Simulation summary

- pair of neutral Cd atoms in vacuum, energies in the center-of-mass system, collision at zero impact parameter, lowest state found: scalar-relativistic PBE0 (remark: not checked against measurements) closest-approach distance at 1000 eV 0.713 Å, closest-approach distance at 3000 eV 0.516 Å
- Ru(0001), with a quarter layer of O in hcp hollows (2×2), surface Ru atom (bonded to 9 Ru, and to N of the adsorbate; 1.1 Å below the adsorbate-free surface's top heavy atom) beside intact adsorbed NMe3, coverage 0.99 per nm²: PBEsol ΔSCF on r²SCAN+rVV10 geometries (remark: its lab check passed, but had no case like this) Ru 3d5/2 BE (vs. EF, one-point calibration to experiment) 279.68 eV, Ru 3d5/2 BE shift from the substrate signal -0.31 eV
- the gas-phase reaction BHI2 → BHI + I: PBE0-D3(BJ) (remark: not checked against measurements) ΔH_298K of reaction 340.0 kJ mol⁻¹, ΔS_rxn (298 K, 1 bar) 133 J/(mol K)
- SiClN(C(CH₃)(NCH₃))(CH₃) on NiSi(111) with mixed Ni–Si termination: rev-vdW-DF2 (remark: some starts fell apart, so it may be short-lived) minimum adsorbate–surface N–Si distance 1.78 Å, minimum adsorbate–surface C–Si distance 1.98 Å, shortest bond from adsorbate Si to surface Si 2.33 Å, longest carbon-nitrogen bond length in the adsorbate 1.61 Å, adsorbate C–C bond length 1.52 Å, intra-adsorbate N–Si bond length 1.90 Å
- a-InGaZnO₄ obtained at a quenching rate of 270 K ps⁻¹, O atom (bonded to 2 In and 2 Zn at 2.05 to 2.16 Å), quenched sample no. 4, free of defects: HSE06 on r²SCAN geometries (remark: such values missed their lab check; a learned potential made the glass) ¹⁷O quadrupolar coupling constant C_Q 3.41 MHz
- disordered RuO2 layer on Ru(0001), with 3.8 OH per nm² (a model of ruthenium's native oxide), HfCl4 adsorbed, 1.57 nm² cell: optB88-vdW//r²SCAN+rVV10 (remark: not checked against measurements; includes a change of the surface's moments; its electronic state is in doubt; one patch of a glass that a learned potential made) molecular adsorption energy, E(surface + molecule) − E(surface) − E(molecule) -1.91 eV
- AlCl⁺ + NCO⁻ channel in the electron-impact ion-pair dissociation of gas-phase AlCl(NCO): PBE0-D3(BJ)//ωB97X-D3(BJ) (remark: not checked against measurements) thermochemical onset at 0 K 8.97 eV
- Ni(cyclo[C(CHCH3)CHCHCHCH])(EtCp) adsorbed on Al/Ni-terminated NiAl(110): r²SCAN+rVV10//rev-vdW-DF2 (remark: the same calculation in rev-vdW-DF2 missed its lab check) formation energy, ΔE_form, using solid Ni, CH₄ gas and H₂ gas as references 15.62 eV